Simulation summary

Q: What does MACE-MPA-0 (machine-learned potential) give for ordered YGa₁.₅Al₁.₅ [R-3m]?
A: The formation energy per atom is -0.5 eV atom⁻¹.

Task: estimate the optB88-vdW result for TaW4Mo [P21/m] (remark: doubtful: it includes the strain energy of another functional's geometry).
Answer: formation energy per atom -0.1 eV atom⁻¹

Q: What does MACE-MPA-0+D3(BJ) (machine-learned potential) give for ordered LaSe₀.₅S₁.₅ [Imm2]?
A: The formation energy per atom is -1.9 eV atom⁻¹.

Task: estimate the r2SCAN+SOC result for BaTeSe [Imm2] (remark: doubtful: it includes the strain energy of another functional's geometry).
Answer: formation energy per atom -1.5 eV atom⁻¹

Q: What does rev-vdW-DF2 give for ScFe2GeC [Cmcm] (remark: doubtful: it includes the strain energy of another functional's geometry)?
A: The formation energy per atom is -0.4 eV atom⁻¹.

Q: What does r2SCAN meta-GGA give for Sn2Si5C [Cm]?
A: The formation energy per atom is 0.2 eV atom⁻¹.

Q: What does HSE06 hybrid DFT give for TaV5C4 [C2/m] (remark: doubtful: it includes the strain energy of another functional's geometry)?
A: The formation energy per atom is -0.6 eV atom⁻¹.

Q: What does r2SCAN+rVV10 give for Sr4Ag3AuBi4 [P-43m]?
A: The formation energy per atom is -0.7 eV atom⁻¹.

Q: What does MACE-MPA-0 (machine-learned potential) give for Ti2Mo2Se7Te [Pm] (remark: doubtful: it includes the strain energy of another functional's geometry)?
A: The formation energy per atom is -0.7 eV atom⁻¹.

Q: What does PET-OMat-S (machine-learned potential) give for Ir₃Ti₄ [R-3]?
A: The formation energy per atom is -0.8 eV atom⁻¹.

Q: What does r2SCAN+rVV10 give for ZnCu₂SiSe₂Te₂ [C2] (remark: doubtful: it includes the strain energy of another functional's geometry)?
A: The formation energy per atom is -0.3 eV atom⁻¹.

Q: What does PET-OMAD-S (machine-learned potential) give for ordered InP₀.₅Sb₀.₅ [I-42d]?
A: The formation energy per atom is -0.1 eV atom⁻¹.

Task: estimate the DFT (PBEsol) result for inverse Heusler AlFeMn₂ [F-43m] (remark: doubtful).
Answer: formation energy per atom -0.2 eV atom⁻¹

Task: estimate the MACE-MPA-0 (machine-learned potential) result for TiAl5 [C2/m].
Answer: formation energy per atom -0.2 eV atom⁻¹

Q: What does LAK give for CaCs₂I₂Cl₂ [I4/mmm] (remark: doubtful: it includes the strain energy of another functional's geometry)?
A: The formation energy per atom is -2.2 eV atom⁻¹.

Q: What does r2SCAN meta-GGA give for AlGaSc [Pnma]?
A: The formation energy per atom is -0.6 eV atom⁻¹.

Q: What does r2SCAN meta-GGA give for MnCu4In [P63mc]?
A: The formation energy per atom is -0.1 eV atom⁻¹.

Task: estimate the MACE-MPA-0 (machine-learned potential) result for CoReSi [P-62m].
Answer: formation energy per atom -0.3 eV atom⁻¹

Task: estimate the PET-MAD-S 1.6 (machine-learned potential) result for In₂Se [P-3m1].
Answer: formation energy per atom -0.4 eV atom⁻¹

Task: estimate the TM result for Ni₆Ti₅Mg [Immm] (remark: doubtful: it includes the strain energy of another functional's geometry).
Answer: formation energy per atom -0.3 eV atom⁻¹

Task: estimate the DFT (PBEsol) result for Fe6Ga2B [P-62m].
Answer: formation energy per atom -0.2 eV atom⁻¹

Task: estimate the r2SCAN+rVV10 result for MoBr4 [C2/m].
Answer: formation energy per atom -0.9 eV atom⁻¹
In the lab, MoBr4 (phase not stated) shows a formation enthalpy of -76.8 kcal/mol (298 K).

Task: estimate the r2SCAN meta-GGA result for Ni₂Co₃RuTa₂ [Cmmm].
Answer: formation energy per atom -0.2 eV atom⁻¹

Task: estimate the rVV10 result for ScAsS₃ [P2₁/m].
Answer: formation energy per atom -1.1 eV atom⁻¹

Q: What does r2SCAN meta-GGA give for FeRbS₂ [C2/c] (remark: doubtful: it includes the strain energy of another functional's geometry)?
A: The formation energy per atom is -0.9 eV atom⁻¹.

Q: What does optB88-vdW give for Cd2TaNbO7 [Cm] (remark: doubtful: it includes the strain energy of another functional's geometry)?
A: The formation energy per atom is -2.5 eV atom⁻¹.

Q: What does PET-OMat-S (machine-learned potential) give for K6AsBi [P-6m2]?
A: The formation energy per atom is -0.3 eV atom⁻¹.

Q: What does SevenNet-l3i5 (machine-learned potential) give for FeMoBaP₂ [I-4m2]?
A: The formation energy per atom is -0.7 eV atom⁻¹.

Task: estimate the vdW-DF-cx result for SnW₃ [Pm-3n] (remark: doubtful: it includes the strain energy of another functional's geometry).
Answer: formation energy per atom 0.4 eV atom⁻¹

Task: estimate the HSE06 hybrid DFT result for Tl₂LaAcTeSe₃ [Pm].
Answer: formation energy per atom -1.5 eV atom⁻¹

Task: estimate the WC result for YZrHCl [R3m] (remark: doubtful: it includes the strain energy of another functional's geometry).
Answer: formation energy per atom -0.8 eV atom⁻¹

Task: estimate the r2SCAN meta-GGA result for AgRa2ReS6 [Fm-3m].
Answer: formation energy per atom -0.9 eV atom⁻¹